Calculated properties

At the r2SCAN level, BiCuNiSe3 in P212121 shows an occupied Ni 3d band centre relative to the VBM of -1.75 eV, a Se 4p orbital occupancy per atom of 4.6 and an occupied Se 4p band centre relative to the VBM of -3.50 eV.

At the r2SCAN level, AgEuSeF in P4/nmm shows an average Ag Bader charge of 0.22 e, an average Eu Bader charge of 1.62 e, an average Se Bader charge of -0.99 e and an average F Bader charge of -0.85 e.

At the r2SCAN level, La2Ni3AuSi4 in P-4m2 shows an average La Bader charge of 1.53 e, an average Ni Bader charge of -0.58 e, an average Au Bader charge of -1.16 e and an average Si Bader charge of -0.04 e.

According to r2SCAN, antiperovskite PdNi$_3$N has a ΔH$_f$ of -0.01 eV per atom.

According to r2SCAN, Mn$_4$ScSi$_2$ in Cmmm has a maximum sphere-projected spin moment of 3.31 Bohr magnetons.

At the r2SCAN level, Pd5AgGa in P4/mmm shows a PDOS(E$_F$) of palladium 4d orbitals per eV per atom of Pd of 0.58, a PDOS(E$_F$) of silver 4d orbitals per eV per atom of Ag of 0.099, a PDOS(E$_F$) of gallium 4s orbitals per eV per atom of Ga of 0.075 and a PDOS(E$_F$) of gallium 4p orbitals per eV per atom of Ga of 0.29.

At the r2SCAN level, Y4CoAu3 in P4/mmm shows an imaginary dielectric function ε$_2$ (interband only) at 3 eV of 8.9 and an imaginary dielectric function ε$_2$ (interband only) at 5 eV of 7.9.

At the r2SCAN level, Na6AmO6 in R-3 shows an average Na Bader charge of 0.86 e, an average Am Bader charge of 2.44 e and an average O Bader charge of -1.27 e.

At the r²SCAN+rVV10 level, FrRaBi in Pnma shows a magnitude of the Bi quadrupole coupling constant of 58.8 MHz and a frequency of the uppermost Bi NQR line of 9.79 MHz.

At the r2SCAN level, Ga$_4$Pt$_3$TiY$_2$ in P$\bar{4}$m2 shows a reflectance (λ = 450 nm) of 46 %, a reflectance (λ = 550 nm) of 57 %, a reflectance (λ = 633 nm) of 57 % and a reflectance (λ = 650 nm) of 58 %.

At the r²SCAN+rVV10 level, ScMnTlSe$_3$ in Cmcm shows a ΔH$_f$ of -1.25 eV per atom.

According to r2SCAN, HfCoKS$_3$ in P2$_1$/m has an electron DOS effective mass of 0.94 m_0, an effective conduction band density of states (300 K) of 2.3e+19 cm^-3, an energy offset of the next same-spin conduction band of 0.30 eV, a hole effective mass m$_p$* of 4.3 m_0, a m$_h$* (DOS) of 8.3 m_0 and an effective DOS N$_v$ (T = 300 K) of 6e+20 cm^-3.